DFT results

Si(100)-(2×1):H, one H per surface dimer atom, reaction Si-H* + HfCl4 → Si-Cl* + HfHCl3 (ligand's swap with surface hydrogen), in-plane supercell area 1.18 nm² by transition-state theory on HSE06-D3(BJ)//r2SCAN+rVV10 (remark: not checked against measurements; the products lie above the transition state) -> log10(k/s⁻¹) from the adsorbed state at 300 °C 2.5, log10(k/s⁻¹) from the adsorbed state at 400 °C 3.9
Si0.75Ge0.25(001)-2×1:H, reaction H* + H* → H2(g) (recombinative desorption) at neighbouring atoms of two dimers in one row (Si-H and Si-H), in-plane supercell area 2.41 nm² by transition-state theory on r2SCAN+rVV10 (remark: this method missed its lab check on barriers; one random arrangement of the alloy) -> lg(k/s⁻¹) at 400 °C -3.2, lg(k/s⁻¹) at 600 °C 0.8, lg(k/s⁻¹) at 800 °C 3.3, lg(k/s⁻¹) at 1000 °C 5.1
α-cristobalite SiO2(101) with 4.9 single silanols per nm², reaction O-H* + GaEt3 → O-GaEt2* + C2H6 (first ligand exchange), 1.63 nm² cell by transition-state theory on HSE06-D3(BJ)//r2SCAN+rVV10 (remark: r2SCAN+rVV10 missed its lab check on barriers) -> log10(k/s⁻¹) from the adsorbed state at 100 °C 3.8, log10(k/s⁻¹) from the adsorbed state at 200 °C 5.7, log10(k/s⁻¹) from the adsorbed state at 300 °C 7.0, log10(k/s⁻¹) from the adsorbed state at 400 °C 7.8
H-terminated Ge(001)-(2×1) under −3.0% biaxial strain, reaction H* + H* → H2(g) (recombinative desorption; both atoms leave one Ge atom) with both atoms from the first of two neighbouring top atoms that aren't dimerised (GeH-H and GeH-H), in-plane supercell area 2.41 nm² by transition-state theory on ωB97M-V//r2SCAN+rVV10 with a CCSD(T) cluster correction (remark: r2SCAN+rVV10 missed its lab check on barriers) -> lg(k/s⁻¹) at 300 °C -1.7, lg(k/s⁻¹) at 400 °C 0.6, lg(k/s⁻¹) at 500 °C 2.3
Rh(111) with a terrace Cl coverage of 1.0 nm⁻², etch step *RhCl + *Cl → RhCl2(g) (the Rh is an adatom, and takes Cl from the terrace), 0.99 nm² slab cell by transition-state theory on r2SCAN+rVV10 (remark: not checked against measurements; a higher saddle may lie on the way; r2SCAN+rVV10's magnetism here may be an artefact; the products lie above the transition state) -> log10[k(25 °C)/s⁻¹] for crossing the barrier 11.0, log10[k(250 °C)/s⁻¹] for crossing the barrier 11.7, log10[k(600 °C)/s⁻¹] for crossing the barrier 12.1
H-terminated Si(111) except at the reaction site, reaction Br* + H* → HBr(g) (recombinative desorption) at two neighbouring top atoms (Si-Br and Ge-H), in-plane supercell area 1.15 nm² by transition-state theory on HSE06-D3(BJ)//r2SCAN+rVV10 (remark: r2SCAN+rVV10 missed its lab check on barriers; a state with two lone dangling bonds may have a lower, spin-polarized form; the products lie above the transition state; the saddle may be that of another motion) -> lg(k/s⁻¹) at 400 °C -6.0, lg(k/s⁻¹) at 600 °C -1.4, lg(k/s⁻¹) at 800 °C 1.5, lg(k/s⁻¹) at 1000 °C 3.5
hydroxylated α-Al2O3(0001) surface (15.3 bridging OH nm⁻²), reaction O-H* + O-AlMeCl* → (O)2AlCl* + CH4 (later ligand exchange; following O-H* + AlMe2Cl → O-AlMeCl* + CH4; the grafted Al is bonded to one O and two OH of the surface), in-plane supercell area 1.37 nm² by transition-state theory on HSE06-D3(BJ)//r2SCAN+rVV10 (remark: r2SCAN+rVV10 missed its lab check on barriers) -> lg(k/s⁻¹) at 100 °C 6.0, lg(k/s⁻¹) at 200 °C 7.4, lg(k/s⁻¹) at 300 °C 8.3, lg(k/s⁻¹) at 400 °C 9.0
bare monoclinic HfO2(-111), ligand transfer O* + SO2Cl2 → O-SO2Cl* + Cl*, which hands Cl to a top Hf atom (originally bonded to 6 O), 1.31 nm² cell by transition-state theory on r2SCAN+rVV10 (remark: not checked against measurements; the barrier may be largely the molecule's release from another site; the ligand ends on another atom) -> log10(k/s⁻¹) from the adsorbed state at 150 °C 8.2, log10(k/s⁻¹) from the adsorbed state at 250 °C 9.0, log10(k/s⁻¹) from the adsorbed state at 350 °C 9.5